Computed values

Crystal	Space group	Case	Theory	Remark	Result
AgVS₂	C2/m, no. 12	on the lattice of AgCrS2	DFT-PBEsol	-	density of states within about 0.4 eV of the Fermi level 0.649 states/eV per atom; largest spin moment on one atom 1.209 μB
ordered Hf₀.₅Zr₀.₅O₂	I4₁/a, no. 88	+2.4% uniaxial strain along [001], other dimensions held	WC	-	calculated band gap 4.2 eV
Y166	P6/mmm, no. 191	on the lattice of ZrMn6Sn6	DFT-r2SCAN	-	magnetic moment 1.1 μB/atom
In₂GaPAs₂	P3m1, no. 156	+3% uniaxial strain along [0001]	DFT-PBEsol	-	lowest optical phonon at the zone centre (negative if imaginary) 45.77 cm⁻¹
CdSeMoO6	-	sheet, -3% biaxial strain in its plane	DFT-PBEsol	-	electron affinity 5.1 eV
HfZr2S6	P-3m1	-	MACE-MPA-0 (machine-learned potential)	without LO-TO splitting	highest zone-center phonon 328 cm-1
germanium monotelluride	P6₃/mmc, no. 194	-	DFT-r2SCAN	doubtful: the gap is so narrow that the bands may be inverted	electron effective mass 0.05 m_e
NaAgCl₂	P-3m1, no. 164	-1.5% biaxial strain in the (0001) plane	DFT-PBEsol	-	energy relative to the unstrained cell 1.368 meV/atom; mean in-plane stress, positive in tension -0.611 GPa